Simulation summary

PBE predicts that AgLiNb2O6 (R3) (on the lattice of NaLiNb2O6) has a calculated lowest direct bandgap of 2.329 eV.
PBEsol gives Zn4Mg4S5Se3 (R3m, #160) (-1% biaxial strain in the (0001) plane) a strain component in the direction normal to (0001) of 0.726 %.
PET-MAD-S 1.6 (machine-learned potential) gives Ni2SrAs2 (I4/mmm, #139) (+3% biaxial strain in the (001) plane) a lowest q = 0 optical phonon frequency ν_opt (minus sign if imaginary) of -78.99 cm⁻¹.
PBE gives AuCu2 (I4/mmm) (-1% uniaxial strain along [110]) a density of states N(E) averaged over approximately EF ± 0.2 eV of 0.302 states/eV per atom, a mean Fermi speed of 10.41 10⁵ m/s, a strain energy per atom of 0.710 meV per atom and a tension-positive uniaxial stress of -1.374 GPa.
PBEsol gives Ga3Co2Ir (P4/mmm, #123) (at 9 GPa) a density of states N(E) averaged over approximately EF ± 0.2 eV of 0.421 states/eV per atom, a spin polarization around the Fermi energy of 19.13 % and a largest on-site spin moment of 0.277 μ_B.
MACE-MPA-0 (machine-learned potential) gives TiNbBa2O6 (P4/mmm, #123) a volume of 13.8 Å³ per atom.
PBE gives MnHfO3 (R3c) a unit-cell edge length a of 5.384 Å, a unit-cell edge length c of 14.47 Å, a mass density of 7.719 g/cm³, a mean NN distance of 2.064 Å, a shortest Hf–neighbor distance in the first coordination shell of 2.055 Å and a longest Hf–X distance (X = first-shell neighbor) of 2.151 Å.
PBE+D3(BJ) gives VMo2SnS8 (P-6m2, #187) a calculated band gap Eg of 0.00 eV.
MACE-MPA-0 (machine-learned potential) predicts that HfScSi (P63/mmc, #194) has a formation enthalpy of -0.47 eV atom⁻¹.
optB88-vdW gives C15 ZrZn2 (Fd-3m) (-3% uniaxial strain along [001], other dimensions held) a density of states N(E) averaged over approximately EF ± 0.2 eV of 1.203 states/eV per atom, a strain energy per atom of 10.08 meV per atom and a tension-positive uniaxial stress of -7.114 GPa.
SevenNet-0+D3(BJ) (machine-learned potential) gives AlGaIn2Sb4 (R3m, #160) a lowest q = 0 optical phonon frequency ν_opt (minus sign if imaginary) of 28.08 cm⁻¹.
PBEsol predicts that Ge3Si3N8 (R3) (-2.4% biaxial strain in the (0001) plane) has a volume of 10.2 Å³ per atom.
PBE gives InAlPAs (Pmm2) (on the lattice of InGaPAs) a calculated band gap Eg of 0.83 eV.
PBEsol predicts that Tl3AsS3 (R3m, #160) has a calculated band gap Eg of 0.72 eV.
PBE+D3(BJ) predicts that B2 HgLi has a density of states N(E) averaged over approximately EF ± 0.2 eV of 0.290 states/eV per atom, a mean Fermi speed of 12.34 10⁵ m/s, a Hill-averaged shear modulus GH of 23.88 GPa, an E_Hill of 60.37 GPa, a single-crystal elastic constant C11 of 61.20 GPa and a single-crystal elastic constant C12 of 33.43 GPa.
PBEsol gives Hf4S7Se (R3m, #160) a volume of 22.5 Å³ per atom.
PW91 gives ZrHfN2 (P4/mmm, #123) (remark: without LO-TO splitting) a highest Γ-point phonon frequency of 499 cm⁻¹.
r2SCAN predicts that Cd3Nb2P4 (P-43m, #215) has a formation enthalpy of -0.09 eV atom⁻¹.
LAK gives Sn2MgCa (P4/mmm, #123) (remark: doubtful) a mean Fermi speed of 7.665 10⁵ m/s.
PET-OMat-S (machine-learned potential) gives AlHfB4 (Pmmm, #47) a bulk modulus B0 of 199 GPa.
MACE-MPA-0 (machine-learned potential) gives CoIr2FeTi4 (R-3m, #166) a formation enthalpy of -0.66 eV atom⁻¹.
PBEsol predicts that gadolinium oxide (P6/mmm, #191) has a formation enthalpy of -3.36 eV atom⁻¹. Measurements on Gd2O3 (Ia-3) find a formation enthalpy of -1819.6 kJ/mol (298.15 K).
HSEsol predicts that PbTiO3 (P4mm) (+3.6% biaxial strain in the (001) plane) (remark: doubtful: the k-points may have missed a band edge, or a crossing of bands) has a calculated band gap Eg of 2.73 eV.
PBE gives Mo2Hf2CN3 (P-6m2, #187) a density of states N(E) averaged over approximately EF ± 0.2 eV of 0.493 states/eV per atom.
PBEsol gives SnSiO4 (Cmmm, #65) a longest Si–X distance (X = first-shell neighbor) of 1.869 Å.
RPBE gives BaB2S4 (Cc, #9) (+1.2% biaxial strain in the (100) plane) (remark: doubtful) a hole conductivity effective mass (directional harmonic mean) of 2.181 m₀.
PBE predicts that cobalt disilicide (I4/mmm, #139) has a density of states N(E) averaged over approximately EF ± 0.2 eV of 0.363 states/eV per atom, a mean Fermi speed of 5.764 10⁵ m/s and an energy difference ΔE with respect to the fluorite structure of 353.2 meV per atom.
PET-OMat-S (machine-learned potential) gives Ti4ZrN5 (R-3m, #166) a single-crystal elastic constant C44 of 167.9 GPa, a VRH Poisson's ratio of 0.263, an isotropic aggregate VP of 8.920 km/s, an isotropic aggregate VS of 5.061 km/s and a θD^el of 774.5 K.
CHGNet 0.3.0 (machine-learned potential) predicts that spinel ZnCr2S4 (Fd-3m) (-0.8% biaxial strain in the (001) plane) has a strain energy per atom of 0.838 meV per atom and an average in-plane normal stress (+ tensile, − compressive) of -0.958 GPa.
PBE gives CrIrK6F12 (R-3m, #166) a volume of 17.9 Å³ per atom.
PBEsol gives Ga2AlP3 (I-4m2) an isotropic aggregate VS of 3.773 km/s and a θD^el of 455.6 K.
r²SCAN+rVV10 gives PdTiGe (P-62m, #189) a density of states N(E) averaged over approximately EF ± 0.2 eV of 0.442 states/eV per atom.